DFT results

At the HSE06 hybrid DFT level, Mn on Si's site in 3C-SiC [F-43m] (remark: this method missed its lab check on levels) shows an emission bandwidth at room temperature for hole capture by a center of charge 0 of 0.41 eV.